Simulation summary

We ran r²SCAN+rVV10 on the band of the Si-O stretch of OH bonded to Si (mixed with the bend of OH bonded to Si; motion of the slab's own bonds; 9 modes per cell) at the reacting site before the step O-H* + Hf(OMe)4 → O-Hf(OMe)3* + MeOH on α-cristobalite SiO2(101) with 4.9 single silanols per nm² (1.6 nm² cell) (remark: such values missed their lab check in r2SCAN+rVV10) and found that its harmonic wavenumber (intensity-weighted mean) is 920 cm-1 and its harmonic wavenumber with D in place of H is 866 cm-1.